Computed values

At the rev-vdW-DF2//r²SCAN+rVV10 level, pentakis(dimethylamido)tantalum adsorbed on methylated amorphous SiO2 (a model of SiOCH), with 2.8 Si-CH3 and 1.4 OH per nm² (1.45 nm² cell) (remark: not checked against measurements; one patch of a glass that a learned potential made; the slab may have a lower form) shows a non-dissociative adsorption energy (negative if bound) of -0.87 eV.